[r²SCAN+D3(BJ)-ATM] trirutile-type MgTa2O6, Ta-site Zr (Zr_Ta), 1 of 8 replaced (remark: doubtful: it includes the strain energy of another functional's geometry): substitution energy = 1.26 eV
[r²SCAN+rVV10] CaCu2GeS4 in #121: volume = 20.0 Å³ per atom
[vdW-DF] rock-salt SrS (1 1 0), t_film = 6.3 Å: calculated band gap = 1.19 eV [experiment: bulk SrS (rock salt, Fm-3m): band gap = 4.3 eV (indirect)]
[DFT (r2SCAN)] Zr2TiIr2In3 in Amm2: density of states within about 0.2 eV of the Fermi level = 0.325 states/eV per atom
[DFT (PBEsol)] MnTeMoO6, Cl substituting for O (3-fold site) in a sheet, 1 in 24 (remark: not the ground state; doubtful: the run may have ended in a false, metastable or unconverged electronic or spin state): work function = 4.86 eV
[r²SCAN+D3(BJ)] MgBeCd2Te4 in #1, Te-site As (As_Te) (site 1 of 4), 1 of 16 replaced: substitution energy = 1.66 eV
[SOGGA] Ba3SrO8 in #71: mean electron effective mass = 0.60 electron masses
[hybrid DFT (HSE06)] Cd3HgS3Se (0 1 0) in #8, t_film = 8.4 Å: surface energy = 0.28 J/m²